1. amorphous InGaZnO4, O atom (bonded to 2 In, 1 Ga and 1 Zn; to 2 In and 2 Ga without the defect; 2.80 Å from the defect) at an O vacancy holding one H (charge -1; as H on metal; the missing O was bonded to 1 In and 2 Ga; nearest metals Ga at 1.5 Å, Zn at 1.6 Å, Zn at 2.3 Å, Ga at 2.5 Å and Ga at 3.0 Å): r2SCAN (remark: not checked against measurements; a learned potential made the glass; metals trap two of the electrons, and in HSE06 such forms are almost never as stable as charge +1; without the cell's charged background, about 0.2 eV higher per unit of positive charge; with the core hole its sign may differ) ΔE_B(O 1s, initial state) with respect to the pristine-film O average 0.42 eV, initial-state O 1s core-level shift (CLS) from the same atom's binding energy in the pristine structure 0.43 eV
2. post-reaction complex of the ligand exchange TiF4 + Al(CH3)2Cl → TiClF3 + Al(CH3)2F in the gas phase, singlet: ωB97M-V//ωB97X-D3(BJ) (remark: not checked against measurements) enthalpy at 298 K with respect to the infinitely separated reactants -97.3 kJ/mol